Calculated properties

When substitutional chlorine on the tellurium site (Cl_Te) in Cd2SeTe (P3m1) (1/9 substitution) is calculated with DFT (PBEsol), the computed max. energy gap near EF is 0.260 eV and the computed ε(lowest unoccupied) − ε(highest occupied) is 0.000 eV.
We ran DFT (r2SCAN) on the (1 0 0) surface plane of Ir7Rh3 (C2/m) (t_film = 13.5 Å) and found that its work function Φ is 4.87 eV.